First-principles data

- Ru2Cu (Fm-3m): GGA-PBEsol density 10.16 g/cc, average distance from each atom to its closest neighbor 2.416 Å, lattice parameter along the a axis 5.579 Å, ⟨dNN⟩ (Ru site, 4-fold coordination) 2.416 Å